{"formula": "HfTeSe4", "sg": "C2/m", "xc": "DFT-r2SCAN", "average electron effective mass [m0]": 0.15}
{"formula": "trigonal NiRe₂O₈", "sg": "P-3m1, trigonal", "case": "sheet, thickness 1 layer", "xc": "r2SCAN+rVV10", "remark": "doubtful", "average electron effective mass [m0]": 2.98}
{"formula": "PbZnTe2", "sg": "P3m1", "case": "sheet, 1 layer", "xc": "HSE06+D3", "average electron effective mass [m0]": 0.14}
{"formula": "orthorhombic Na₄CuAgCl₆", "sg": "Cmmm, orthorhombic", "xc": "DFT (LDA)", "average electron effective mass [m0]": 0.36}
{"formula": "SnPb2Cd2S5", "sg": "Cm", "xc": "DFT-r2SCAN", "average electron effective mass [m0]": 0.31}
{"formula": "tetragonal Rb₂ZrBrCl₅", "sg": "I4mm, tetragonal", "xc": "MS1", "remark": "doubtful", "average electron effective mass [m0]": 2.30}
{"formula": "triclinic Bi₃Sb₃Se₄S₂Te₃", "sg": "P1, triclinic", "xc": "HSE06+D3", "average electron effective mass [m0]": 0.15}
{"formula": "monoclinic HfSn₂S₄Se₂", "sg": "C2/m, monoclinic", "case": "sheet, number of layers: 2", "xc": "HSE12s", "average electron effective mass [m0]": 0.60}